We ran HSE on Cl substituting for Se in rock-salt ScSe [Fm-3m] (1 in 16) and found that its electronic DOS in a window of about ±0.4 eV centered on the Fermi energy is 0.514 states/eV per atom.
We ran HSE03 on the (100) surface of Sc4Ru3Co [I4/mmm] (6.7 Å film) and found that its calculated electronic band gap is 0.0 eV.
When a nanosheet of Ge2Te3 [#166] (1 layer) is calculated with DFT-LDA, the cleavage energy is 0.4 J m⁻².
We ran r²SCAN on a (100)-oriented surface of Mg-Y-Ga compound MgY2Ga2 [#127] (11.0 Å film) and found that its mean distance to the closest neighbouring atom is 2.819 angstrom, its slab thickness between the outermost nuclei is 9.741 angstrom and its shortest nearest-neighbor distance is 2.591 angstrom.
We ran r²SCAN on Eu_Ba in Ba-Au-Zn-Ga compound BaAuZn2Ga [#107] (1 in 5) and found that its electronic DOS in a window of about ±0.4 eV centered on the Fermi energy is 0.638 states/eV per atom, its spin polarization P close to the Fermi level is 29.96 %, its total magnetization of the cell is 7.401 Bohr magnetons and its largest atomic spin magnetic moment is 6.908 Bohr magnetons.
We ran AM05 on neutral As_i in Ga5Al2As5Sb2 [#1] (28-atom cell) and found that its calculated largest gap near EF is 0.289 eV and its calculated ε(lowest unoccupied) − ε(highest occupied) is 0.000 eV.
When Ga_In in Mg-Nb-Rh-In compound Mg2NbRh4In [#123] (1 in 4) is calculated with PET-OMat-S (machine-learned potential), the ΔE_sub is -0.4 eV.
When a (100)-oriented surface of Mn-Co-Ni compound Mn4Co3Ni [#139] (8.0 Å film) is calculated with HSE (remark: doubtful: it includes the strain energy of another functional's geometry), the surface energy σ is 1.3 J m⁻².